1. intermetallic TiRhPt [P6₃/mmc]: r²SCAN shortest Ti–Rh bond length 2.50 Å, dNN(Pt–Pt) 2.71 Å
2. yttrium manganese iridium germanide (Y₂MnIr₄Ge₃) [P-4m2]: r²SCAN average net Bader charge per Y atom 1.84 e, average net Bader charge per Mn atom 0.74 e, average net Bader charge per Ir atom -1.28 e, average net Bader charge per Ge atom 0.24 e
3. Tl(HF)₂(AsF₆) [C2/m]: r²SCAN formation energy relative to the convex hull 28 meV atom⁻¹, cohesive energy of the solid 3.47 eV atom⁻¹, D_calc 4.11 g/cm3, SOC-corrected formation energy -2.060 eV atom⁻¹
4. niobium gallium boride (Nb₂GaB) [P6₃/mmc]: r²SCAN electronic DOS at the Fermi energy 0.24 per eV per atom
5. La₈P₃S₅ [R-3m]: r²SCAN+rVV10 shortest La–P bond length 2.94 Å, shortest La–S bond length 2.97 Å
6. lithium copper zirconium selenide (Li₂Cu₂ZrSe₄) [C2/m]: r²SCAN electric field gradient Vzz at Li 0.109 ×10²¹ V/m², lithium electric field gradient (EFG) asymmetry parameter 0.07, abs(CQ) for Li 0.105 MHz, position of the highest-frequency peak in the lithium NQR spectrum 0.053 MHz, electric field gradient Vzz at Cu 1.06 ×10²¹ V/m², copper electric field gradient (EFG) asymmetry parameter 0.16
7. strontium europium gold antimonide (SrEuAu₂Sb₂) [P-3m1]: r²SCAN+rVV10 magnetization 0.50 T, spin polarization at the Fermi level 73 %
8. intermetallic LaSc₅Zn₄ [P4/mmm]: r²SCAN R(450 nm) 52 %, R(550 nm) 55 %, R(633 nm) 56 %, R(650 nm) 56 %